Calculated properties

We ran HSE on PbZn4S3Te2 (I4/mmm) and found that its calculated band gap is 0.00 eV.
When ZnAuAgSiS4 (I-4) is calculated with B1WC, the calculated band gap is 1.85 eV.
We ran evGW0@PBEsol on ordered Mg0.2Cd0.8S0.4Se0.6 (R3m) and found that its calculated band gap is 1.71 eV.
We ran HSE on ordered BaSn0.75Ge2.25 (Cm) (+1.6% uniaxial strain along [001], other dimensions held) and found that its calculated band gap is 0.00 eV.
We ran LDA on W3Se4STe (Cm) (at 1 GPa) and found that its calculated band gap is 0.82 eV.
When wurtzstannite SnZnCu2S4 (at 4 GPa) is calculated with HSE, the calculated band gap is 1.53 eV.
We ran WC on PdTe (Fm-3m) and found that its calculated band gap is 0.00 eV. Experimentally, PdTe (NiAs type, P63/mmc) has a band gap of 0 eV (a metal, no gap).
We ran DSH on CH3N3O2Se (P-1) (at 4 GPa) and found that its calculated band gap is 6.71 eV.
We ran SOGGA11 on TiNbMoCo (Imm2) and found that its calculated band gap is 0.00 eV.
When C10H8N2S2 (P2_1/c) is calculated with DD-r2SCANH, the calculated band gap is 4.64 eV.
When SnH2F2 (C2/c) (at 2 GPa) is calculated with HSE06+D3 (remark: doubtful: it relaxed to a cell whose proportions differ from the given one's by over 8%), the calculated band gap is 6.34 eV.
When Ni2GeSe4 (Fd-3m) is calculated with HSE (remark: doubtful: the run may have ended in a false, metastable or unconverged electronic or spin state), the calculated band gap is 0.00 eV.
When Ge3Ga2Se3Te3 (R3m) is calculated with r2SCAN+rVV10, the calculated band gap is 0.00 eV.
We ran r2SCAN+rVV10 on NiCuO2 (Pmmm) and found that its calculated band gap is 0.00 eV. Experiment gives NiCuO2 (phase not stated) a band gap of 2.4 eV (sol-gel film, grain size 115 nm).
When SnCdPb3Te5 (R3m) is calculated with TPSSh, the calculated band gap is 0.80 eV.
When WTaC2 (Imm2) (on the lattice of TaWN2) is calculated with HISS, the calculated band gap is 0.00 eV.
When MoCo2Ti (I4/mmm) is calculated with WC, the calculated band gap is 0.00 eV.
When Ag2KPCl6 (R3) is calculated with r2SCAN50, the calculated band gap is 6.83 eV.
We ran GGA-PBEsol on LuLiCs2I6 (P4/mmm) (P4/mmm order with 67% unlike pairs) and found that its calculated band gap is 2.67 eV.
We ran HSE on Ga2Co3Ni3 (Pmmm) (+2.4% biaxial strain in the (001) plane) (remark: doubtful: the cell isn't fully relaxed) and found that its calculated band gap is 0.00 eV.
When ZnNbI4 (C2/m) is calculated with r2SCAN+D3(BJ), the calculated band gap is 0.00 eV.
When InGaWO6 (P-31c) (-1% uniaxial strain along [0001]) is calculated with B3PW91, the calculated band gap is 4.44 eV.
We ran r²SCAN on ordered Hf0.5Zr0.5IrCoIn (P-4m2) (-0.8% biaxial strain in the (001) plane) and found that its calculated band gap is 0.00 eV.
We ran HSE on SnCs2F2I4 (I4/mmm) and found that its calculated band gap is 2.37 eV.
We ran HSE on Mn2TaP2 (I4/mmm) and found that its calculated band gap is 0.00 eV.
When AlScZn4O7 (P6_3/mmc) is calculated with GGA-PBEsol, the calculated band gap is 1.81 eV.
When orthorhombic tridymite (SiO2) (C222_1) (+2.4% biaxial strain in the (010) plane) is calculated with HSE, the calculated band gap is 7.29 eV. In experiments on unstrained SiO2 (phase not stated), the band gap is 9.0 eV (indirect).
We ran GLLB-SC on SrAsP (Pna2_1) and found that its calculated band gap is 2.18 eV.
We ran r²SCAN on Ga2Mn2Sc2C (C2/m) and found that its calculated band gap is 0.00 eV.
We ran HSE12s on ordered Ba0.5Ca0.5AuAs (P-3m1) and found that its calculated band gap is 0.00 eV.
We ran HSE on W7Nb2 (P-3m1) and found that its calculated band gap is 0.00 eV.
We ran r²SCAN on Zn2MgCl6 (C2/m) and found that its calculated band gap is 5.11 eV.